First-principles data

When Zr5Ru3 [P4/mmm] is calculated with r2SCAN, the near-Fermi-level density of states (DOS, window half-width ≈ 0.2 eV) is 0.643 states/eV per atom. We ran HISS on GePb3C3Sn [Amm2] and found that its near-Fermi-level density of states (DOS, window half-width ≈ 0.2 eV) is 0.052 states/eV per atom, its Hill-averaged shear modulus G_H is 53.26 GPa, its VRH Young's modulus is 134.1 GPa, its ν_H is 0.259, its isotropic aggregate V_P is 4.321 km/s and its isotropic aggregate V_S is 2.465 km/s.